PBE run on Ga2AlBi3 (space group P3m1) (remark: doubtful) finished: electronic density of states near the Fermi level (within about 0.4 eV) = 0.101 states/eV per atom